Crystal & Theory & Zero-point correction to the energy relative to the free gas (at the transition state for passing through) [eV] \\
\hline
one HCl molecule on free-standing monolayer h-BN with a 13-atom hole (the three rings about one B) whose 9 rim atoms each carry one H & r2SCAN+rVV10 & 0.027 \\